Calculated properties

When CrCu3 (Fm-3m) is calculated with AM05 (remark: not the ground state; without LO-TO splitting), the ω_max(Γ) is 261 cm^-1. When CaMg5P4 (P-3m1) (+2.4% biaxial strain in the (0001) plane, other dimensions held) is calculated with HSE, the theoretical bandgap is 1.81 eV.